Calculated properties

Calculations on the etch step (*NH)(*O)2SiF + HF(g) + H2O(g) → (*O)2SiF2···*NH2 + H2O(g) (HF adding across the Si-N back bond, with H2O as the proton's relay; NH in place of one of the site's O neighbours) on silanol-terminated alpha-cristobalite SiO2 (101) surface, 4.9 OH nm⁻², all single silanols (1.63 nm² cell) with r²SCAN+rVV10 yield a product-state length of the new Si-F bond of 1.62 angstrom and a product-state length of the new N-H bond of 1.02 angstrom.